First-principles data

According to DFT-r2SCAN, Rb2NbVO6 (P21/m) has a theoretical density of 4.01 g cm⁻³, an energy above the lowest-energy combination of other phases of 10 meV/atom and an atomization energy per atom of 5.59 eV per atom.

According to r²SCAN+rVV10, K₂Al₂As₂O₇ (P3, trigonal) has a theoretical density of 3.16 g cm⁻³, an energy above the lowest-energy combination of other phases of 49 meV/atom and an atomization energy per atom of 5.03 eV per atom.

According to DFT-PBE, titanium nickel hydride (Ti₂NiH₄) (I4/mmm, tetragonal) has a theoretical density of 5.03 g cm⁻³, an energy above the lowest-energy combination of other phases of 76 meV/atom, an atomization energy per atom of 3.86 eV per atom and a DOS at the Fermi level of 0.28 per eV per atom.

According to DFT-r2SCAN, PdGeS₃ (Cmmm, orthorhombic) has a theoretical density of 4.20 g cm⁻³, an energy above the lowest-energy combination of other phases of 35 meV/atom and an atomization energy per atom of 3.77 eV per atom. In experiments on PdGeS3 (monoclinic), the density is 4.298 g/cm³ (X-ray density).